First-principles data

We ran ωB97M-V/SMD//B3LYP-D4 on the second transition state in the aqueous cleavage of the Si-C bond of Si(OSiH3)(OH)2-CH3 (a cluster model of a low-k organosilicate) by OH⁻ with N(CH3)4⁺ (3 further explicit waters, etchant at 1 mol/L, its parts already together, associative path; at this point: Si-C breaks and H transfer) and found that its Si-C Wiberg bond order (bond to the leaving group) is 0.20, its partial charge on the central Si from IAO population analysis is 1.87 e and its IAO charge on the leaving C is -1.04 e. When the intermediate in the aqueous oxidation of the Si-C bond of Si(OSiH3)2(OH)-CH3 (a cluster model of a low-k organosilicate) by H2SO5 (3 further explicit waters, etchant at 1 mol/L, its parts already together, multistep oxidation; at this point: adduct) is calculated with ωB97M-V/SMD//B3LYP-D4, the Si-C Wiberg bond order (bond to the leaving group) is 0.82, the partial charge on the central Si from IAO population analysis is 1.77 e and the IAO charge on the leaving C is -0.91 e. When the intermediate in the aqueous oxidation of the Si-C bond of Si(OH)F2-CH2SiH3 (a cluster model of SiC or SiCO) by H2O2 (3 further explicit waters, etchant at 1 mol/L, multistep oxidation; at this point: adduct) is calculated with ωB97M-V/SMD//B3LYP-D4, the Si-C Wiberg bond order (bond to the leaving group) is 0.77, the partial charge on the central Si from IAO population analysis is 1.84 e and the IAO charge on the leaving C is -1.12 e. We ran ωB97M-V/SMD//B3LYP-D4 on the first transition state in the aqueous cleavage of the Si-C bond of Si(OH)2-CH2 in the ring Si(OH)2CH2(SiH2CH2) (a cluster model of SiC or SiCO) by HF2⁻ (3 further explicit waters, etchant at 1 mol/L, associative path; at this point: Si-F forms) and found that its Si-C Wiberg bond order (bond to the leaving group) is 0.76, its partial charge on the central Si from IAO population analysis is 1.69 e, its IAO charge on the leaving C is -1.11 e and its Wiberg bond index of the forming Si–F bond is 0.20. When the first saddle point for aqueous HF$_2$⁻ etching of the Si-C bond of Si(CH$_3$)(OH)$_2$-CH$_3$, modelling a low-k organosilicate (3 further explicit waters, etchant at 1 mol/L, associative path; at this point: Si-F forms) is calculated with ωB97M-V/SMD//B3LYP-D4, the Si-C Wiberg bond order (bond to the leaving group) is 0.81, the partial charge on the central Si from IAO population analysis is 1.70 e, the IAO charge on the leaving C is -0.91 e and the Wiberg bond index of the forming Si–F bond is 0.20. When the second transition state in the aqueous cleavage of the Si-C bond of SiF3-CF3 (a cluster model of a low-k film, as made or after a plasma) by HF (3 further explicit waters, etchant at 1 mol/L, associative path; at this point: Si-O forms, Si-C breaks and H transfer) is calculated with ωB97M-V/SMD//B3LYP-D4, the Si-C Wiberg bond order (bond to the leaving group) is 0.19, the partial charge on the central Si from IAO population analysis is 2.11 e and the IAO charge on the leaving C is 0.42 e. When the second intermediate in the aqueous cleavage of the Si-C bond of SiF3-CF3 (a cluster model of a low-k film, as made or after a plasma) by HF2⁻ (3 further explicit waters, etchant at 1 mol/L, associative path; at this point: adduct) is calculated with ωB97M-V/SMD//B3LYP-D4, the Si-C Wiberg bond order (bond to the leaving group) is 0.60, the partial charge on the central Si from IAO population analysis is 1.88 e and the IAO charge on the leaving C is 0.54 e. We ran ωB97M-V/SMD//B3LYP-D4 on the first transition state in the aqueous oxidation of the Si-C bond of Si(OSiH3)(OH)2-CH3 (a cluster model of a low-k organosilicate) by peracetic acid (3 further explicit waters, etchant at 1 mol/L, multistep oxidation; at this point: Si-O forms and 4 H transfers) and found that its Si-C Wiberg bond order (bond to the leaving group) is 0.80, its partial charge on the central Si from IAO population analysis is 1.78 e, its IAO charge on the leaving C is -0.92 e and its Wiberg bond index of the forming Si–O bond is 0.20. We ran ωB97M-V/SMD//B3LYP-D4 on the intermediate in the aqueous oxidation of the Si-C bond of Si(OSiH3)(OH)2-CH3 (a cluster model of a low-k organosilicate) by HO2⁻ (3 further explicit waters, etchant at 1 mol/L, multistep oxidation; at this point: adduct) and found that its Si-C Wiberg bond order (bond to the leaving group) is 0.76, its partial charge on the central Si from IAO population analysis is 1.76 e and its IAO charge on the leaving C is -0.92 e.